DFT results

formula  symmetry  functional  real part of the dielectric function at 633 nm  imaginary part of the dielectric function at 633 nm
orthorhombic Zr2Zn3Al  No. 69  DFT-r2SCAN  3.1  17